Computed values

rev-vdW-DF2 run on Al(CH3CH(CH2)CH3)2(CH3) adsorbed on Al-terminated D023-ZrAl3(110) (remark: some starts fell apart, so it may be short-lived) finished: shortest adsorbate-surface Al-Al bond length = 2.63 Å, d(Al_ads–Zr_surf), shortest = 3.06 Å, d(C_ads–Al_surf), shortest = 2.16 Å, longest intra-adsorbate Al-C bond length = 2.26 Å, longest C-C bond length in the adsorbate = 1.54 Å